Computed values

We ran r²SCAN with HSE06's shift on amorphous Ge5Te57Se38 (remark: a learned potential made the glass) and found that its n(1550 nm) is 4.084.

We ran r²SCAN with HSE06's shift on a-S55Ge38Sb7 (remark: a learned potential made the glass) and found that its n(1550 nm) is 2.773.

We ran r²SCAN with HSE06's shift on a-Se63Ga22Ge15 (remark: a learned potential made the glass) and found that its n(1550 nm) is 2.473.

We ran r²SCAN with HSE06's shift on a-Se48Ge29Te23 (remark: a learned potential made the glass) and found that its n(1550 nm) is 2.904.

When a-Te40Ge32Se28 is calculated with r²SCAN with HSE06's shift (remark: a learned potential made the glass), the n(1550 nm) is 3.565.

When amorphous As22Ga18S60 is calculated with r²SCAN with HSE06's shift (remark: a learned potential made the glass), the n(1550 nm) is 2.391.

When amorphous Ge13Se50Te37 is calculated with r²SCAN with HSE06's shift (remark: a learned potential made the glass), the n(1550 nm) is 3.568.

We ran r²SCAN with HSE06's shift on a-Se41Te28Sb19Ge12 (remark: a learned potential made the glass) and found that its n(1550 nm) is 3.339.

When a-Te50Ge38In12 is calculated with r²SCAN with HSE06's shift (remark: a learned potential made the glass), the n(1550 nm) is 4.616.

When a-Te40S39Ge21 is calculated with r²SCAN with HSE06's shift (remark: a learned potential made the glass), the n(1550 nm) is 3.077.

We ran r²SCAN with HSE06's shift on a-S66Si17Se17 (remark: a learned potential made the glass) and found that its n(1550 nm) is 1.990.

When a-Se38Ge28Si24S10 is calculated with r²SCAN with HSE06's shift (remark: a learned potential made the glass), the n(1550 nm) is 2.913.

We ran r²SCAN with HSE06's shift on a-Se36Ge35Sb29 (remark: a learned potential made the glass) and found that its n(1550 nm) is 4.476.

We ran r²SCAN with HSE06's shift on a-Te68Ge20Se12 (remark: a learned potential made the glass) and found that its n(1550 nm) is 4.033.

We ran r²SCAN with HSE06's shift on a-Te77Si23 (remark: a learned potential made the glass) and found that its n(1550 nm) is 3.307.

When amorphous Ge46As11Se31S12 is calculated with r²SCAN with HSE06's shift (remark: a learned potential made the glass), the n(1550 nm) is 3.635.

When a-Se86As7Sn7 is calculated with r²SCAN with HSE06's shift (remark: a learned potential made the glass), the n(1550 nm) is 2.742.

When a-Te85Ga10S5 is calculated with r²SCAN with HSE06's shift (remark: a learned potential made the glass), the n(1550 nm) is 4.583.

We ran r²SCAN with HSE06's shift on amorphous Sb50As17Se24S9 (remark: a learned potential made the glass) and found that its n(1550 nm) is 4.587.

We ran r²SCAN with HSE06's shift on amorphous Ge50Sb6Se44 (remark: a learned potential made the glass) and found that its n(1550 nm) is 3.983.

We ran r²SCAN with HSE06's shift on amorphous Ge37As24Te39 (remark: a learned potential made the glass) and found that its n(1550 nm) is 4.670.

We ran r²SCAN with HSE06's shift on a-Te87Ag8Sb5 (remark: a learned potential made the glass) and found that its n(1550 nm) is 5.359.

We ran r²SCAN with HSE06's shift on a-As50Se31Ge14Sb5 (remark: a learned potential made the glass) and found that its n(1550 nm) is 3.455.

We ran r²SCAN with HSE06's shift on amorphous Ge47Te27Se26 (remark: a learned potential made the glass) and found that its n(1550 nm) is 4.070.

We ran r²SCAN with HSE06's shift on amorphous Ga15Si13Te72 (remark: a learned potential made the glass) and found that its n(1550 nm) is 3.646.

When amorphous Ge43Te37Se20 is calculated with r²SCAN with HSE06's shift (remark: a learned potential made the glass), the n(1550 nm) is 4.008.

We ran r²SCAN with HSE06's shift on amorphous Ge39Te39S22 (remark: a learned potential made the glass) and found that its n(1550 nm) is 3.890.

We ran r²SCAN with HSE06's shift on a-S44Ge36Se20 (remark: a learned potential made the glass) and found that its n(1550 nm) is 2.284.

When a-Te67Ge20Sb13 is calculated with r²SCAN with HSE06's shift (remark: a learned potential made the glass), the n(1550 nm) is 5.012.

When amorphous Si38Sb30Te32 is calculated with r²SCAN with HSE06's shift (remark: a learned potential made the glass), the n(1550 nm) is 4.406.

When a-Se46S31Ge23 is calculated with r²SCAN with HSE06's shift (remark: a learned potential made the glass), the n(1550 nm) is 2.286.

When amorphous Ge36Se50S14 is calculated with r²SCAN with HSE06's shift (remark: a learned potential made the glass), the n(1550 nm) is 2.421.